MoH2Cp2 adsorbed on Si-terminated tetragonal MoSi2(112) precovered with 6.1 Cl per nm², 1.65 nm² cell | RPBE//rev-vdW-DF2 (remark: the same calculation in rev-vdW-DF2 missed its lab check on clean surfaces; the surface itself rearranges; includes a transfer of charge that depends on the cell, and is probably overstated; the search may have missed a lower arrangement of the layer; may include a further rebuilding of the surface) | adsorption energy (negative if bound) -0.14 eV
non-crystalline In–Ga–Zn oxide with [In]:[Ga]:[Zn] = 1:2:1, O atom (neighbours Ga at 1.87 Å (which has 4 O), Ga at 1.92 Å (3 O), Zn at 2.02 Å (4 O), In at 2.31 Å (6 O); 3.04 Å from the defect) at interstitial H (charge -1; as H on metal; nearest metals Ga at 1.5 Å, Zn at 2.3 Å, Ga at 3.1 Å, Ga at 3.2 Å and Ga at 3.2 Å) | r²SCAN ΔSCF (remark: not checked against measurements; a learned potential made the glass; usually not the lowest form at this charge; without the cell's charged background, about 0.2 eV higher per unit of positive charge) | core-level O 1s binding-energy shift (relative to its element's mean in the defect-free film) 0.75 eV
reaction Ni(iPr-amd)* → Ni* + iPr-amd* on Al-terminated Ni2Al3(10-11), iPr-amd: N,N'-diisopropylacetamidinate | optB88-vdW//rev-vdW-DF2 (remark: this method puts whole depositions too far uphill) | reaction energy (each species adsorbed separately) -0.18 eV
Ag_W substitutional defect in amorphous W64B20N16, mean value over the sites sampled | PBEsol on r²SCAN geometries (remark: not checked against measurements; a learned potential made the glass; only 2 sites gave a value; sites were chosen for an easy hop of the host's atom) | binding energy to a neighbouring W vacancy (positive if they attract) 0.83 eV | barrier to hop into a neighbouring W vacancy 0.16 eV | activation energy of the vacancy hop relative to W's own (barrier difference less binding) -1.40 eV
a-InZnO (In:Zn = 1:2), O atom (bonded to 3 In and 1 Zn; 3.52 Å from the defect) at an O vacancy (charge 0; the missing O was bonded to 2 In and 2 Zn; nearest metals In at 1.5 Å, Zn at 1.9 Å, Zn at 2.4 Å, In at 2.5 Å and Zn at 2.9 Å) | HSE06 on r²SCAN geometries (remark: such values missed their lab check; a learned potential made the glass; includes a lasting rearrangement of the glass) | quadrupole coupling C_Q of ¹⁷O -2.90 MHz
ZrSi2 in Cmcm, Pt migration by the vacancy mechanism, on Zr's site, paired with a vacancy of Zr, axes c < a < b | DFT (r2SCAN) | Bader charge of Pt (at the transition state) -1.89 e | magnetic moment of Pt (at the transition state) 0 μB | relaxation volume (at the transition state) 6.8 Å³ | shortest Pt-Si distance (at the transition state) 2.27 Å | shortest Pt-Zr distance (at the transition state) 2.92 Å
a-In-Sn-O (In:Sn = 1:1) containing an H_i defect, H bound to In/Sn at 1.83/1.87 Å, q = -1, no O closer to H than the one at 2.38 Å | DFT (r2SCAN) (remark: a learned potential made the glass; this method's wavenumbers just missed their lab check) | highest harmonic wavenumber of H 1719 cm-1 | Bader charge of H -0.45 e
luzonite-type Ga3AlAs4, Sc atom occupying a Ga lattice site, ordered phase of the alloy | r²SCAN with HSE06 band edges | only stable charge 0.00 e
amorphous indium gallium zinc oxide (In:Ga:Zn = 3:1:1 in atomic ratio) with interstitial oxygen, site hosting a peroxo group at net defect charge 0, with Zn–O (1.97 Å) and Ga–O (2.04 Å) bonds to one atom and two In–O bonds (2.09, 2.19 Å) to the other | HSE06 (relaxed in HSE06) (remark: a learned potential made the glass; not checked against measurements, and a related check on crystals missed; one site in one model; includes a lasting rearrangement of the glass) | transition level below conduction band (0/-1) -0.25 eV | transition level below conduction band (-1/-2) 1.26 eV | transition level above valence band (-1/-2) 0.97 eV
germanium (space group Fd-3m) with a substitutional beryllium concentration of 1.4×10²¹ atoms/cm³ (3.12 at.%), periodic dopants in charge state q = 0, undoped lattice parameters from r2SCAN, w/o SOC, CB edge taken as E_c(L) | HSE06 on r²SCAN geometries (remark: this method missed its lab check) | rise of the absorption edge 1.307 eV | optical effective mass of the holes 0.354 m_e | unscreened plasma energy 3.26 eV
4H-carborundum, complex formed by Si on the C site and a Ti atom occupying a Si lattice site, 4H polytype, charge +1, spin 1/2, on the quasi-cubic site of C and the quasi-cubic site of Si, about C3v symmetry, nucleus: C with 4 Si at 1.97 to 2.00 Å and 1 Ti at 2.16 Å, 4.66 Å from the atom with the most spin | r²SCAN on HSE06 geometries | net spin on the atom (in its Voronoi cell) 0.025 electrons
aqueous-phase reaction in which the HO2⁻ anion oxidizes the Si-H bond of a Si(SiH3)3-H cluster used to model silicon, non-concerted oxidation, 1 mol dm⁻³ etchant, no further explicit water molecules | LC-ωPBE-D3(BJ)/SMD//B3LYP-D4 (remark: this method missed its lab check; B3LYP-D4 and ωB97M-V disagree, so the saddle may be misplaced; with so few waters the barrier may be far off) | Gibbs energy barrier at 25 °C (largest rise from the reactants or any minimum reached first) 94.0 kJ/mol | log10 of the Eyring rate per bond in s⁻¹ (25 °C, 1 mol/L of etchant) -3.7